First-principles data

HISS+SOC run on PbTe2 (0 0 1) surface (Pnnm), 9.5 Å thick layer finished: calculated electronic band gap = 0.56 eV
HISS run on Co2Pt2Ni5 (1 0 0) surface (C2/m), 10.2 Å thick layer finished: calculated electronic band gap = 0.00 eV
PBEsol run on Ag12Al5Ga (P-62m) finished: calculated electronic band gap = 0.00 eV
PBEsol+DMFT run on Cs2AgCuBr6 (I4/mmm) finished: calculated electronic band gap = 0.00 eV